Computed values

When the fourth transition state in the aqueous cleavage of the B-N bond of B(NH2)2-NHB(NH2)2 (a cluster model of boron nitride) by HF with H3O⁺ (3 further explicit waters, etchant at 1 mol/L, its parts already together, associative path; at this point: H transfer) is calculated with B3LYP-D4/C-PCM, the B–N(leaving group) distance is 1.581 angstrom and the absolute value of the imaginary frequency is 726 cm^-1.